crystal, symmetry, system, functional, remark, relaxed interlayer spacing (layers 1 and 2 from the top) [Å], relaxed interlayer spacing (layers 2 and 3 from the top) [Å], relaxed interlayer spacing (layers 3 and 4 from the top) [Å]
ruthenium aluminide, Pm3̄m, "free-standing (110) slab, 2.95 nm thick,, 14 layers of atoms, upper face decorated with ordered fluorine adatoms at an areal density of 7.9 nm⁻²", DFT (r2SCAN), "magnetic here, unlike the bulk, perhaps spuriously", 2.077, 2.098, 2.117